Calculated properties

Calculations on tin incorporated on the titanium sublattice in lead zirconate titanate 50/50 (R3m) with DD-RSH-CAM yield a 0–0 transition energy for electron capture starting from charge state +1 of 4.15 eV, a dFC (electron capture, initial charge state +1) of 0.91 eV, an average phonon energy ⟨ħω⟩ for electron trapping at a defect of charge +1 of 46 meV, a lower bound on the HR factor for electron capture at charge +1 of 19.9, a classical barrier for nonradiative electron capture in the +1 charge state of 2.87 eV and a PL peak position for radiative electron capture by the +1 charge state of 3.24 eV. With r²SCAN+rVV10 with HSE06 band edges, we obtain for a hydrogen vacancy in C15H12Br2N2O3 (Cc) (position 4a, x/a = 0.25, y/b = 0.03, z/c = 0.76) (remark: further charges may be stable) a zero-phonon energy for hole capture at a centre of charge -1 of 1.62 eV, a relaxation energy for hole capture in charge state -1 of 0.33 eV, a mean phonon energy Eph for capture of a hole by the -1 charge state of 110 meV, a classical barrier height Eb for nonradiative h⁺ capture at q = -1 of 1.27 eV, a vertical emission energy for radiative hole capture by the -1 state of 1.29 eV and a spectral width of the emission at T = 300 K (h⁺ capture, initial q = -1) of 0.45 eV. With r²SCAN with HSE06 band edges, we obtain for beryllium incorporated on the boron sublattice in holmium aluminium borate (R32) (at (0.44, 0, 0.5) on a 9e lattice site) (remark: further charges may be stable) a 0–0 transition energy for electron capture starting from charge state 0 of 5.76 eV, a dFC (electron capture, initial charge state 0) of 1.38 eV, an average phonon energy ⟨ħω⟩ for electron trapping at a defect of charge 0 of 89 meV, a lower bound on the HR factor for electron capture at charge 0 of 15.5, a classical barrier for nonradiative electron capture in the 0 charge state of 3.45 eV and a PL peak position for radiative electron capture by the 0 charge state of 4.37 eV. With r²SCAN with HSE06 band edges, we obtain for iron incorporated on the magnesium sublattice in orthorhombic magnesium silicon nitride a 0–0 transition energy for electron capture starting from charge state +1 of 3.46 eV, a dFC (electron capture, initial charge state +1) of 0.64 eV, an average phonon energy ⟨ħω⟩ for electron trapping at a defect of charge +1 of 85 meV, a lower bound on the HR factor for electron capture at charge +1 of 7.6, a classical barrier for nonradiative electron capture in the +1 charge state of 3.07 eV and a PL peak position for radiative electron capture by the +1 charge state of 2.81 eV. With r²SCAN+rVV10 with HSE06 band edges, we obtain for chlorine incorporated on the sulfur sublattice in r-boron monosulfide (R-3m) a zero-phonon energy for hole capture at a centre of charge 0 of 1.56 eV, a relaxation energy for hole capture in charge state 0 of 0.37 eV, a mean phonon energy Eph for capture of a hole by the 0 charge state of 49 meV, a lower limit of the Huang-Rhys parameter for hole capture at q = 0 of 7.6, a classical barrier height Eb for nonradiative h⁺ capture at q = 0 of 0.95 eV and a vertical emission energy for radiative hole capture by the 0 state of 1.19 eV. Calculations on Br on Se's site in TlPt2Se3 (P-3m1) with r²SCAN with HSE06 band edges (remark: further charges may be stable) yield a zero-phonon energy for hole capture at a centre of charge 0 of 0.59 eV, a relaxation energy for hole capture in charge state 0 of 0.21 eV, a mean phonon energy Eph for capture of a hole by the 0 charge state of 15 meV, a lower limit of the Huang-Rhys parameter for hole capture at q = 0 of 14.2, a classical barrier height Eb for nonradiative h⁺ capture at q = 0 of 0.18 eV and a vertical emission energy for radiative hole capture by the 0 state of 0.39 eV. With r²SCAN with HSE06 band edges, we obtain for a sulfur interstitial in hafnium oxysulfide (P213) a 0–0 transition energy for electron capture starting from charge state +2 of 3.23 eV, a dFC (electron capture, initial charge state +2) of 1.28 eV, a PL peak position for radiative electron capture by the +2 charge state of 1.95 eV and a FWHM at 300 K of the luminescence from electron capture by a centre of charge +2 of 0.65 eV. Calculations on a sulfur antisite on the mercury site in Rb2Hg3S4 (Ibam) (at (x, y, z) = (0, 0.34, 0.25), Wyckoff 8g) with r²SCAN+rVV10 with HSE06 band edges (remark: further charges may be stable; From another starting structure this defect rearranged the whole cell, so a lower form exists, its energies are upper limits, and its levels may be wrong) yield a 0–0 transition energy for electron capture starting from charge state +1 of 1.67 eV, a dFC (electron capture, initial charge state +1) of 0.74 eV, an average phonon energy ⟨ħω⟩ for electron trapping at a defect of charge +1 of 25 meV, a classical barrier for nonradiative electron capture in the +1 charge state of 0.29 eV, a PL peak position for radiative electron capture by the +1 charge state of 0.93 eV and a FWHM at 300 K of the luminescence from electron capture by a centre of charge +1 of 0.48 eV.